Formula & Space group & System & Functional & Remark & Result \\
\hline
ordered PtS$_{0.5}$Te$_{1.5}$ & C2/m & sheet, layer number N = 1 & HSE06+D3(BJ) & - & ionization energy 4.99 eV \\
ordered Sn$_{0.5}$Ge$_{0.5}$S$_{0.5}$Se$_{0.5}$ & P2$_1$/m & - & SevenNet-l3i5 (machine-learned potential) & doubtful: it includes the strain energy of another functional's geometry & formation energy -0.33 eV/atom \\
ordered ScTe$_{0.5}$S$_{0.5}$(11-20) surface & R3m & film thickness 3.8 Å & PBEsol & - & density of states within about 0.2 eV of the Fermi level 1.014 states/eV per atom \\
Co2Pt4Ni3 & C2/m & - & r2SCAN & - & formation energy -0.09 eV/atom \\